AgAlSTe (space group I212121) by PET-OMat-S (machine-learned potential) (remark: without LO-TO splitting) → maximum zone-center phonon frequency (no LO-TO splitting) 395 cm⁻¹
C18H10F2N2 (space group #14) by HSE06+D3 → crystallographic density D_x 1.549 g cm⁻³, ⟨d_NN⟩ 1.182 Å, a-axis lattice constant 14.20 Å, b-axis lattice constant 5.743 Å, conventional unit cell angle β 101.4 °, mean first-shell distance at the F site 1.355 Å
Ba3Bi2S7 (space group I4/mmm) by MACE-MPA-0 (machine-learned potential) → Hill-averaged shear modulus G_H 15.37 GPa, E_VRH 40.44 GPa, C11 76.43 GPa, C12 20.12 GPa, C13 16.04 GPa, C33 71.37 GPa
PtS (space group P42/mmc), -0.75% biaxial strain in the (001) plane by PET-OMAD-S (machine-learned potential) → minimum optical phonon frequency ω_min at the Γ point (imaginary modes negative) 105.2 cm⁻¹